DFT results

formula & symmetry & system & theory & remark & result & observed \\
\hline
Zn2SiO4 & R-3 & Au substituting for Zn (site 1 of 2), 1 in 12 & DD-RSH-CAM & doubtful & calculated widest gap in the density of states around E_F 4.210 eV & undoped Zn2SiO4 (willemite, R-3): band gap 5.4 eV \\
lanthanum platinum gold silicide La₂Pt₃AuSi₄ & P-4m2 & neutral platinum on the silicon site (site 1 of 3), 30-atom host supercell, chemical potentials taken from the elemental phases & HSE06 hybrid DFT & doubtful: it includes the strain energy of another functional's geometry & E_form 1.34 eV & - \\
shandite-type Pd₃Tl₂S₂ & - & - & DFT-LDA & doubtful: it includes the strain energy of another functional's geometry & heat of formation -0.41 eV atom⁻¹ & - \\
strontium manganese antimonide SrMn₂Sb₂ & P-3m1 & substitutional tellurium on the antimony site, on 1 of 12 sublattice sites & r2SCAN meta-GGA & - & substitution energy -0.07 eV & - \\
molybdenum antimonide Mo₂Sb₃ & C2/m & - & r2SCAN meta-GGA & - & volume 21.3 Å³/atom & - \\
TaZn₃ intermetallic & P6₃/mmc & (10-11) facet, 9.4 Å slab & DFT (PBEsol) & - & surface energy γ 2.34 J/m2 & - \\
Hg4ZnSe2Te3 & Imm2 & (100) surface, 8.9 Å film & r2SCAN meta-GGA & - & mean NN distance 2.641 Å; extent of the slab's atomic coordinates along the surface normal 7.763 Å; smallest interatomic separation 2.405 Å & - \\
Y₂OBr₂ & - & neutral vacancy on the bromine sublattice (4-fold site) in a sheet, supercell of 20 atoms & r2SCAN+D3(BJ)-ATM & doubtful & work function φ 3.81 eV & - \\